At the LAK with a full core hole on r2SCAN geometries level, the O atom (of those within 4 Å) whose 1s level changes most at an O vacancy (charge 0) in low-density a-InGaZnO$_4$ (ρ = 5.24 g/cm³) (remark: such values missed their lab check; a learned potential made the glass; some sites aren't minima in HSE06; some sites include a lasting rearrangement of the glass) shows a shift of the centroid of the O K-edge absorption (relative to the same atom without the defect, mean over the 5 sites where it's bonded to 1 In and 2 Ga) of 0.20 eV and a shift of the centroid of the O K-edge absorption (relative to the same atom without the defect, mean over the 8 sites where it's bonded to 1 In, 1 Ga and 1 Zn) of 0.02 eV.